Simulation summary

formula	space group	system	theory	remark	result
TiW₂S₂Se₄	P3m1, #156	uniaxial strain ε = -1.2% along [11-20]	r2SCAN+D3(BJ)	-	mean atomic volume 20.4 Å³ per atom
In₇Pd₃	Im-3m, #229	uniaxial strain ε = +2.4% along [001]	DFT (PBEsol)	doubtful	DOS within ~0.4 eV of E_F 0.291 states/eV per atom
Ta5C3As2	R-3m	on the lattice of Ta5C3P2	r2SCAN meta-GGA	-	mean NN distance 2.272 Å; mean distance between the arsenic site and the 6 closest atoms 2.600 Å
SnCdN₂	I-42d, #122	-	vdW-DF-C09	-	mean atomic volume 15.8 Å³ per atom